MgCd5S4Te2 [Cm], point defect Zn_Cd (site 3 of 5), site fraction 1/15 | DFT-HSE06 | substitutional energy: -0.23 eV
Mg4IrPtSn2 [P-6m2], Ni substituting for Ir, 1 in 4 | DFT-HSE06 (remark: doubtful: it includes the strain energy of another functional's geometry) | substitutional energy: 1.14 eV
SrMg6Al2 [P4/mmm], point defect Ca_Sr, site fraction 1/4 | DFT-HSE06 | substitutional energy: 0.27 eV
Hf2NbSb [P4/mmm], point defect Zr_Nb, site fraction 1/8 | SevenNet-l3i5 (machine-learned potential) | substitutional energy: -0.40 eV